Calculated properties

[GGA-PBEsol] TaTi2Al4 [I4/mmm] (remark: without LO-TO splitting): highest zone-center phonon frequency = 446 cm⁻¹
[r²SCAN] cubic copper zinc telluride CuZn3Te4 [P-43m], -2% (110) biaxial strain (remark: without LO-TO splitting): highest zone-center phonon frequency = 189 cm⁻¹
[r²SCAN+D3(BJ)] BaFBr [Pnma] (remark: without LO-TO splitting): highest zone-center phonon frequency = 273 cm⁻¹
[GGA-PBEsol] Li2GaScO4 [I-4], on the lattice of Li2GaAlO4 (remark: without LO-TO splitting): highest zone-center phonon frequency = 693 cm⁻¹
[GGA-PBEsol] orthorhombic BaZnO2 (barium zincate) [Cmcm], biaxially strained by +2% in the (010) plane, cell otherwise fixed (remark: without LO-TO splitting): highest zone-center phonon frequency = 604 cm⁻¹
[GGA-PBEsol] tetragonal MgCdPbZnSe4 [I-4], +2% uniaxial deformation along [110], cell otherwise fixed (remark: without LO-TO splitting): highest zone-center phonon frequency = 255 cm⁻¹
[GGA-PBEsol] rhombohedral ordered In0.2Ga0.2Al0.6N [R3m], -1.5% (0001) biaxial strain (remark: without LO-TO splitting): highest zone-center phonon frequency = 846 cm⁻¹
[HSEsol] tetragonal titanium copper germanide Ti2CuGe [P4/mmm], +0.5% (001) biaxial strain (remark: without LO-TO splitting): highest zone-center phonon frequency = 343 cm⁻¹